tetragonal Hf3V8Mn [P-4m2]; DFT (PBEsol); volume: 15 Å³ per atom